DFT results

| Crystal | Space group | Case | Functional | Remark | Result |
|---|---|---|---|---|---|
| NiAuSn<sub>3</sub>(110) surface | #14 | thickness t = 9.2 Å | N12 | - | electron work function 3.79 eV |
| Ti<sub>2</sub>Nb<sub>2</sub>GaC<sub>3</sub> | #194 | Zr substituting for Ti, with 8.33% zirconium | PBEsol | - | density of states within about 0.4 eV of the Fermi energy 0.451 states/eV per atom |
| SrMgC2O6 | R-3 | Si substituting for C, 1 in 8 | evGW0@PBEsol | - | calculated widest DOS gap near the Fermi level E<sub>F</sub> 7.701 eV; calculated E<sub>LUMO</sub> − E<sub>HOMO</sub> 7.701 eV |
| Zr4Ti3N7 | P-1 | neutral Ti vacancy (site 2 of 2), 28-atom cell | rMS-RPBEl | - | density of states within about 0.4 eV of the Fermi energy 0.305 states/eV per atom |
| Sc<sub>3</sub>HfC<sub>2</sub>Sb<sub>2</sub> | #156 | Lu substituting for Sc (site 2 of 3), 1 out of 12 | LDA | doubtful: it includes the strain energy of another functional's geometry | substitution energy 0.23 eV |
| HfMoCN | #157 | W substituting for Mo (3-fold site), 1 out of 9 | r2SCAN+SOC | doubtful: it includes the strain energy of another functional's geometry | substitution energy 0.17 eV |
| MgZn<sub>3</sub>O<sub>4</sub> | #6 | N substituting for O (site 4 of 4), with 25% nitrogen | PBEsol | - | lattice constant a 5.257 Å; b 3.200 Å; c 5.646 Å; average distance from the impurity site to the 4 nearest atoms 1.977 Å; lattice volume change on a per-atom basis 0.108 % |
| Zn<sub>2</sub>Cr<sub>3</sub>AlSe<sub>8</sub> | #166 | - | PBEsol0 | - | calculated widest DOS gap near the Fermi level E<sub>F</sub> 1.970 eV; calculated E<sub>LUMO</sub> − E<sub>HOMO</sub> 1.970 eV; maximum site-projected spin moment 3.125 μ_B |